First-principles data

Task: estimate the LDA result for Cl at the S position in 2H-TaS2 (1 of 16 replaced) (remark: doubtful: it includes the strain energy of another functional's geometry).
Answer: energy of substitution -0.79 eV

Q: What does rVV10 give for Cd at the Ag position in AgSe2O5 (P-1, triclinic) (1 of 4 replaced)?
A: The energy of substitution is -1.93 eV.